compound  symmetry  functional  calculated bandgap [eV]
monoclinic Hf1 S2 Se3 Te1 V2  Cm  HSE06+D3(BJ)  0.00